formula, symmetry, case, theory, remark, E_form [eV atom⁻¹]
CsRbF2, R-3m, -, r2SCAN+D3(BJ), -, -2.90
In4YSc3N8 (indium yttrium scandium nitride), P3m1, -, r2SCAN, -, -1.00
Ta8C3N5, Pmm2, "ordered, space group Pmm2, 46% unlike pairs", LDA, doubtful: it includes the strain energy of another functional's geometry, -1.06
bismuth sodium titanate (NaBiTi2O6), P4/mmm, -, SevenNet-0+D3(BJ) (machine-learned potential), -, -2.50
Ti2NbMoN4 (titanium niobium molybdenum nitride), P3m1, -, PBE, -, -1.09
Mo5W3, Im-3m, -, PET-OMat-S (machine-learned potential), -, -0.01
K2CdF2Cl2, P4/mmm, -, LDA, doubtful: it includes the strain energy of another functional's geometry, -2.21
HgBe4SSe4, Imm2, -, PBE+SOC, doubtful: it includes the strain energy of another functional's geometry, -0.65